Simulation summary

1. trigonal Ba₂InLiTe₃ (space group P3̄m1, no. 164): at 0 K, the Pockels tensor max. clamped EO coefficient rij 0.00 pm/V, constant-strain n³r normalised by the permittivity along the field for the most favourable direction 0.00 pm/V, maximum clamped electro-optic figure of merit n³r 0.00 pm/V
2. MgCd7Te8 (space group F-43m): at 0 K, r2SCAN+rVV10 max. clamped EO coefficient rij 5.86 pm/V, constant-strain EO figure of merit n³r in the most favorable direction 110.4 pm/V, largest clamped electro-optic figure of merit n³r/ε with ε along the field 11.10 pm/V
3. triclinic KNaSb₂Se₄ (space group P1, no. 1): at 0 K, r2SCAN+rVV10 max. clamped EO coefficient rij 29.64 pm/V, maximum clamped electro-optic figure of merit n³r 678.3 pm/V, constant-strain n³r normalised by the permittivity along the field for the most favourable direction 51.16 pm/V
4. triclinic Ca₃F₄S₈Sb₄Sr (space group P1, no. 1): at 0 K, r2SCAN max. clamped EO coefficient rij 29.08 pm/V, maximum clamped electro-optic figure of merit n³r 686.6 pm/V, largest clamped electro-optic figure of merit n³r/ε with ε along the field 38.66 pm/V
5. NaLaSn2(P2S6)2 (space group P1): at 0 K, r2SCAN max. clamped EO coefficient rij 13.50 pm/V, largest clamped electro-optic figure of merit n³r/ε with ε along the field 12.05 pm/V, constant-strain EO figure of merit n³r in the most favorable direction 208.5 pm/V
6. triclinic BaCaS₄SeSnSr₂ (space group P1, no. 1): at 0 K, r2SCAN+rVV10 max. clamped EO coefficient rij 37.09 pm/V, constant-strain EO figure of merit n³r in the most favorable direction 724.8 pm/V, largest clamped electro-optic figure of merit n³r/ε with ε along the field 36.61 pm/V
7. triclinic LaNaP₄S₆Se₆Sn₂ (space group P1, no. 1): at 0 K, r2SCAN max. clamped EO coefficient rij 16.93 pm/V, constant-strain EO figure of merit n³r in the most favorable direction 302.8 pm/V, largest clamped electro-optic figure of merit n³r/ε with ε along the field 13.75 pm/V